Simulation summary

Q: What does HISS give for an O vacancy with added 2 F near the interface of SiO2 on 4H-SiC(11-20) (0.6 Å into the amorphous SiO2 from interface 1) (remark: one site in one model; shallow levels aren't counted)?
A: The lowest-energy charge state throughout the 4H-SiC gap is 0.00 e.